Compound, Case, Method, Remark, Quadrupole coupling C_Q of ¹⁷O [MHz]
amorphous indium gallium zinc oxide with an atomic ratio of In:Ga:Zn = 4:1:1, "O atom (bonded to 2 In and 1 Ga at 1.80 to 2.11 Å), defect-free quenched configuration #5", HSE06 on r2SCAN geometries, such values missed their lab check; a learned potential made the glass, 5.74
amorphous indium gallium zinc oxide with an atomic ratio of In:Ga:Zn = 3:2:1, "O atom (bonded to 2 In, 1 Ga and 1 Zn; 3.02 Å from the defect) at interstitial H (charge -1; as H on metal; nearest metals In at 1.9 Å, In at 2.2 Å, In at 2.7 Å, In at 2.8 Å and Ga at 2.9 Å)", HSE06 on r2SCAN geometries, such values missed their lab check; a learned potential made the glass; usually not the lowest form at this charge, 3.94